Computed values

Task: estimate the PET-OMAD-S (machine-learned potential) result for GeC3 (P-4m2) (remark: doubtful: the cell and its end members may not have kept one structure).
Answer: ΔE_mix vs. Fd-3m C and Fd-3m Ge 798.4 meV atom⁻¹